DFT results

| Compound | System | Theory | Remark | Result |
|---|---|---|---|---|
| H-terminated Si(111) (one H per surface Si atom) | etch step (*Si)GeF3 + H2O(g) → *SiH + GeF3(OH)(g) (H2O breaking the last Ge-Si back bond), 1.15 nm² supercell | HSE06-D3(BJ)//r2SCAN+rVV10 | not checked against measurements | adsorption energy ΔE_ads of the unreacted species (more negative = more strongly bound) -0.25 eV; ΔE (separated reactants → separated products) 0.66 eV; reaction energy from separated reactants to adsorbed products 0.35 eV; E_des of the gaseous product 0.31 eV |
| α-cristobalite SiO2(101) with 4.9 single Si-OH groups per nm² | reaction O-MoCl4* + H2S → O-MoCl3(SH)* + HCl (co-reactant's ligand exchange; following O-H* + MoCl5 → O-MoCl4* + HCl; the grafted Mo is bonded to one O of the surface), surface cell area 1.63 nm² | r2SCAN+rVV10 | not checked against measurements | E_ads of the unreacted molecule (negative = bound) -0.77 eV; ΔE_rxn from the separated reactants to the separated products 0.08 eV; E_rxn at the most stable site found (separated products vs. separated reactants) -0.11 eV; reaction energy from separated reactants to adsorbed products, before desorption -0.43 eV; ΔE_des of the gaseous product 0.51 eV |